{"formula": "Mn13Al4Sb2Si2O28", "sg": "#12", "xc": "r2SCAN+U", "formation energy from the elements [eV per atom]": -2.43}
{"formula": "MnCo5", "sg": "#12", "xc": "r2SCAN", "formation energy from the elements [eV per atom]": -0.07}
{"formula": "ZrTi2Ge", "sg": "#63", "xc": "r2SCAN", "formation energy from the elements [eV per atom]": -0.53}
{"formula": "Ba6CuIn2N", "sg": "#12", "xc": "r2SCAN", "formation energy from the elements [eV per atom]": -0.37}
{"formula": "PtSnTe4", "sg": "#10", "xc": "r2SCAN+rVV10", "formation energy from the elements [eV per atom]": -0.29}
{"formula": "Sc2Ru5GaSi2", "sg": "#127", "xc": "r2SCAN", "formation energy from the elements [eV per atom]": -0.71}
{"formula": "FrAgCl2", "sg": "#63", "xc": "r2SCAN+rVV10", "formation energy from the elements [eV per atom]": -1.49}
{"formula": "(VO)3(AsO4)2·2H2O", "sg": "#2", "xc": "r2SCAN+U", "formation energy from the elements [eV per atom]": -1.77}
{"formula": "Ti4Pd5Al", "sg": "#47", "xc": "r2SCAN", "formation energy from the elements [eV per atom]": -0.60}
{"formula": "C10H10Br4MnN2", "sg": "#15", "xc": "r2SCAN+rVV10", "formation energy from the elements [eV per atom]": -0.25}
{"formula": "Sn4O(PO4)2", "sg": "#14", "xc": "r2SCAN", "formation energy from the elements [eV per atom]": -1.90}
{"formula": "AcMgPbI", "sg": "#166", "xc": "r2SCAN+rVV10", "formation energy from the elements [eV per atom]": -0.95}